Task: estimate the r²SCAN+U+rVV10 result for Fe2O(CO3)2 [C2/c].
Answer: separation of the two highest valence bands in the VBM spin channel 0.04 eV

Q: What does r2SCAN give for La3CoInS7 [P63]?
A: The separation of the two highest valence bands in the VBM spin channel is 0.02 eV.

Q: What does r2SCAN give for Gd5O4(TeO3)2Br3 [C2/m]?
A: The separation of the two highest valence bands in the VBM spin channel is 0.00 eV.

Task: estimate the r²SCAN+U+rVV10 result for Mn2AtCl3 [P-3m1].
Answer: separation of the two highest valence bands in the VBM spin channel 0.00 eV

Task: estimate the r²SCAN+rVV10 result for CsRbGd2S4 [P-6m2].
Answer: separation of the two highest valence bands in the VBM spin channel 0.00 eV

Task: estimate the r²SCAN+U result for CsRb2V3F12 [P-1].
Answer: separation of the two highest valence bands in the VBM spin channel 0.04 eV

Task: estimate the r²SCAN+rVV10 result for Tl3Cr2O8 [R-3m].
Answer: separation of the two highest valence bands in the VBM spin channel 0.64 eV

Task: estimate the r2SCAN result for RaNp(PO4)2 [C2/c].
Answer: separation of the two highest valence bands in the VBM spin channel 0.00 eV